Computed values

Compound & Space group & Method & E_f [eV/atom] \\
\hline
Ga3Ce3Ge2O10S3 & P-62c & rVV10 & -2.21 \\